Calculated properties

[HSE06 hybrid DFT] Bi₃SmO₆ (R3̄, No. 148) (remark: 4f levels left out): theoretical band gap = 3.43 eV
[HSE06 hybrid DFT] SnBa₃O₅ (P4/ncc, No. 130): theoretical band gap = 3.39 eV
[r²SCAN+rVV10] InPd₅Se₂ (I4/mmm, No. 139): theoretical band gap = 0.00 eV
[HSE06 hybrid DFT] orthorhombic AlHoO₃ (remark: 4f levels left out): theoretical band gap = 7.65 eV
[HSE06 hybrid DFT] K3TaTe4 (Pnma): theoretical band gap = 2.07 eV
[r2SCAN meta-GGA] Be₂W₃B₂ (Immm, No. 71): theoretical band gap = 0.00 eV
[HSE06 hybrid DFT] Li2TeCl6 (P-31m): theoretical band gap = 3.43 eV
[HSE06 hybrid DFT] Ho₂BaO₄ (Pnma, No. 62) (remark: 4f levels left out): theoretical band gap = 4.78 eV